At the r2SCAN level, Sr2Mg2Au (C2/c) shows an EFG V_zz (Au) of -6.82 ×10²¹ V/m², an Au-site field-gradient asymmetry parameter of 0.57, an absolute value of eQV_zz/h at the gold nucleus of 90.1 MHz and a highest ν_NQR(Au) of 47.5 MHz.
According to r2SCAN, Sr3Ir4Al4 (#217) has an EFG V_zz (Ir) of -15.8 ×10²¹ V/m² and an Ir-site field-gradient asymmetry parameter of 0.00.
At the r2SCAN level, ThRuHg (#63) shows an EFG V_zz (Hg) of -27.4 ×10²¹ V/m², a Hg-site field-gradient asymmetry parameter of 0.09, an absolute value of eQV_zz/h at the mercury nucleus of 257 MHz and a highest ν_NQR(Hg) of 128 MHz.
At the r2SCAN level, Cu4Au4Ge (I4/mmm) shows an EFG V_zz (Au) of 5.66 ×10²¹ V/m² and an Au-site field-gradient asymmetry parameter of 0.06.
At the r²SCAN+rVV10 level, AgAuTe2Se2 (#13) shows an EFG V_zz (Au) of 22.9 ×10²¹ V/m², an Au-site field-gradient asymmetry parameter of 0.10, an absolute value of eQV_zz/h at the gold nucleus of 303 MHz and a highest ν_NQR(Au) of 152 MHz.
According to r2SCAN, Mg3HfPt4 (#51) has an EFG V_zz (Hf) of -8.30 ×10²¹ V/m², a Hf-site field-gradient asymmetry parameter of 0.18, an absolute value of eQV_zz/h at the hafnium nucleus of 676 MHz and a highest ν_NQR(Hf) of 144 MHz.
According to r²SCAN+rVV10, Ba8IrPt3 (#166) has an EFG V_zz (Ir) of -2.63 ×10²¹ V/m², an Ir-site field-gradient asymmetry parameter of 0.00, an absolute value of eQV_zz/h at the iridium nucleus of 51.9 MHz, a highest ν_NQR(Ir) of 25.9 MHz, an EFG V_zz (Pt) of -5.26 ×10²¹ V/m² and a Pt-site field-gradient asymmetry parameter of 0.27.
At the r2SCAN level, LaAgAuSi2 (#119) shows an EFG V_zz (Au) of -11.3 ×10²¹ V/m², an Au-site field-gradient asymmetry parameter of 0.00, an absolute value of eQV_zz/h at the gold nucleus of 149 MHz, a highest ν_NQR(Au) of 74.7 MHz and a Si-site field-gradient asymmetry parameter of 0.74.
At the r2SCAN level, Ba2AuSn2 (#12) shows an EFG V_zz (Au) of 39.6 ×10²¹ V/m², an Au-site field-gradient asymmetry parameter of 0.21, an absolute value of eQV_zz/h at the gold nucleus of 524 MHz and a highest ν_NQR(Au) of 264 MHz.
At the r2SCAN level, Na2PdIrF8 (#2) shows an EFG V_zz (Ir) of -25.9 ×10²¹ V/m² and an Ir-site field-gradient asymmetry parameter of 0.12.
According to r2SCAN, MnPt2Au (#123) has an EFG V_zz (Pt) of -5.28 ×10²¹ V/m² and a Pt-site field-gradient asymmetry parameter of 0.28.
At the r2SCAN level, Mg2IrCu (#123) shows an EFG V_zz (Ir) of 6.99 ×10²¹ V/m² and an Ir-site field-gradient asymmetry parameter of 0.00.
According to r2SCAN, Hf2MnIr (#123) has an EFG V_zz (Hf) of 3.07 ×10²¹ V/m², a Hf-site field-gradient asymmetry parameter of 0.05, an absolute value of eQV_zz/h at the hafnium nucleus of 250 MHz and a highest ν_NQR(Hf) of 53.6 MHz.
According to r2SCAN, Y3IrAl3Ge2 (#189) has an EFG V_zz (Ir) of 0.85 ×10²¹ V/m², an Ir-site field-gradient asymmetry parameter of 0.00, an absolute value of eQV_zz/h at the iridium nucleus of 16.8 MHz and a highest ν_NQR(Ir) of 8.40 MHz.
At the r2SCAN level, FeCo2Pt6 (#69) shows an EFG V_zz (Fe) of -1.00 ×10²¹ V/m².
According to r²SCAN+rVV10, Ba2IrZnN (P4/mmm) has an EFG V_zz (Ir) of -55.5 ×10²¹ V/m² and an Ir-site field-gradient asymmetry parameter of 0.00.
At the r2SCAN level, mercuric chromate (#14) shows an EFG V_zz (Hg) of -35.0 ×10²¹ V/m², a Hg-site field-gradient asymmetry parameter of 0.32, an absolute value of eQV_zz/h at the mercury nucleus of 328 MHz and a highest ν_NQR(Hg) of 167 MHz.
At the r2SCAN level, PdPtGa2 (#4) shows an EFG V_zz (Pt) of 1.28 ×10²¹ V/m² and a Pt-site field-gradient asymmetry parameter of 0.63.
According to r2SCAN, LaHgO2Cl (#11) has an EFG V_zz (Hg) of -65.2 ×10²¹ V/m² and a Hg-site field-gradient asymmetry parameter of 0.14.
According to r2SCAN, HfRh2Au (#123) has an EFG V_zz (Au) of -7.97 ×10²¹ V/m², an Au-site field-gradient asymmetry parameter of 0.00, an absolute value of eQV_zz/h at the gold nucleus of 105 MHz and a highest ν_NQR(Au) of 52.7 MHz.
According to r2SCAN, KHgIn3 (#107) has an EFG V_zz (Hg) of -16.6 ×10²¹ V/m² and a Hg-site field-gradient asymmetry parameter of 0.00.
According to r2SCAN, YPd8Au2 (C2/m) has an EFG V_zz (Au) of -1.09 ×10²¹ V/m², an Au-site field-gradient asymmetry parameter of 0.58, an absolute value of eQV_zz/h at the gold nucleus of 14.5 MHz and a highest ν_NQR(Au) of 7.63 MHz.
According to r2SCAN, ScIrZn2 (#59) has an EFG V_zz (Ir) of 13.5 ×10²¹ V/m² and an Ir-site field-gradient asymmetry parameter of 0.21.
According to r2SCAN, Ca4IrO6 (#167) has an EFG V_zz (Ir) of -26.4 ×10²¹ V/m², an Ir-site field-gradient asymmetry parameter of 0.69, an absolute value of eQV_zz/h at the iridium nucleus of 520 MHz and a highest ν_NQR(Ir) of 280 MHz.
According to r2SCAN, Mg2Pt2Zn3 (#12) has an EFG V_zz (Pt) of 14.1 ×10²¹ V/m² and a Pt-site field-gradient asymmetry parameter of 0.63.
According to r²SCAN+rVV10, HgCr2O7 (P32) has an EFG V_zz (Hg) of -47.1 ×10²¹ V/m², a Hg-site field-gradient asymmetry parameter of 0.28, an absolute value of eQV_zz/h at the mercury nucleus of 440 MHz and a highest ν_NQR(Hg) of 223 MHz.
At the r2SCAN level, Ir2ZnGa2 (#127) shows an EFG V_zz (Ir) of -14.6 ×10²¹ V/m², an Ir-site field-gradient asymmetry parameter of 0.62, an absolute value of eQV_zz/h at the iridium nucleus of 288 MHz and a highest ν_NQR(Ir) of 153 MHz.
According to r2SCAN, RhPt (#166) has an EFG V_zz (Pt) of 1.45 ×10²¹ V/m² and a Pt-site field-gradient asymmetry parameter of 0.00.
At the r2SCAN level, Sc4Pd2AuIn (#166) shows an EFG V_zz (Au) of 6.36 ×10²¹ V/m² and an Au-site field-gradient asymmetry parameter of 0.00.
According to r2SCAN, L12 ScIr3 has an EFG V_zz (Ir) of -8.36 ×10²¹ V/m², an Ir-site field-gradient asymmetry parameter of 0.00, an absolute value of eQV_zz/h at the iridium nucleus of 165 MHz and a highest ν_NQR(Ir) of 82.5 MHz.
According to r2SCAN, MgTi2Co2Ir2Al (#115) has an EFG V_zz (Ir) of 4.65 ×10²¹ V/m² and an Ir-site field-gradient asymmetry parameter of 0.76.
At the r2SCAN level, SrPtCuGe2 (I-4m2) shows an EFG V_zz (Pt) of 1.56 ×10²¹ V/m² and a Pt-site field-gradient asymmetry parameter of 0.00.